Simulation summary

crystal, space group, theory, computed VBM–CBM gap [eV]
PdSn₅O₁₂, P2/m, HSE06 hybrid DFT, 2.6